Computed values

H at the Σ3 (111)[1-10] symmetric tilt grain boundary in bcc Mo, interstitial, 5.82 solute atoms per nm² by r2SCAN meta-GGA -> shortest H–Mo interatomic distance 2.01 Å, Bader charge of the H solute -0.45 e, extra boundary-normal displacement of the grains compared with the clean boundary (positive = expansion) 0.10 Å